r2SCAN+rVV10 run on rhombohedral Bi2CuPaS6 in #146 finished: formation energy = -0.8 eV per atom
DFT-r2SCAN run on monoclinic KAg5Cl6 in #12 finished: formation energy = -0.9 eV per atom
DFT-r2SCAN run on rhombohedral AgIrF6 in #148 finished: formation energy = -1.6 eV per atom
DFT-r2SCAN run on Hf4NbAl3 in P4/mmm finished: formation energy = -0.3 eV per atom
r2SCAN+rVV10 run on monoclinic CsTm5Te8 in #12 finished: formation energy = -1.6 eV per atom
r2SCAN+rVV10 run on monoclinic Ba3Ag2Te4 in #12 finished: formation energy = -1.4 eV per atom
DFT-r2SCAN run on cubic AgCo4Se8 in #216 finished: formation energy = -0.3 eV per atom
DFT-r2SCAN run on tetragonal KNaMoO2F4 in #129 finished: formation energy = -2.6 eV per atom
DFT-r2SCAN run on trigonal AcCuTeO6 in #149 finished: formation energy = -1.8 eV per atom
DFT-r2SCAN run on monoclinic K6Cd2O5 in #8 finished: formation energy = -1.2 eV per atom
DFT-r2SCAN run on orthorhombic BaCaTaN3 in #63 finished: formation energy = -1.4 eV per atom
DFT-r2SCAN run on tetragonal Nb2Rh9Cu in #123 finished: formation energy = -0.4 eV per atom
r2SCAN+rVV10 run on tetragonal AuIn5Se8 in #111 finished: formation energy = -0.6 eV per atom
DFT-r2SCAN run on tetragonal TaAuAl in #129 finished: formation energy = -0.3 eV per atom
DFT-r2SCAN run on tetragonal TaCoAu in #107 finished: formation energy = -0.1 eV per atom
r2SCAN+rVV10 run on monoclinic Na2HgSnTe4 in #5 finished: formation energy = -0.5 eV per atom
DFT-r2SCAN run on orthorhombic Ti6Pd5Sn in #65 finished: formation energy = -0.5 eV per atom
DFT-r2SCAN run on rhombohedral K4Au7Ge2 in #166 finished: formation energy = -0.4 eV per atom
r2SCAN+rVV10 run on Sr3IBr5 in Cmmm finished: formation energy = -2.3 eV per atom
DFT-r2SCAN run on orthorhombic HfNbB4 in #71 finished: formation energy = -0.9 eV per atom
r2SCAN+rVV10 run on RbHCl in P21/c finished: formation energy = -1.5 eV per atom
r2SCAN+rVV10 run on rhombohedral Rb2NpTaS6 in #166 finished: formation energy = -1.4 eV per atom
r2SCAN+rVV10 run on monoclinic C10H18P2Sn in #15 finished: formation energy = -0.1 eV per atom
r2SCAN+rVV10 run on C10H9BrN4OS in P-1 finished: formation energy = 0.0 eV per atom